Cr$_8$Co$_3$NiS$_{16}$ [R3m] by r2SCAN -> volume 17 Å³ per atom
FeSi2Tb2 [C2/m, No. 12] by r2SCAN -> bulk modulus 92 GPa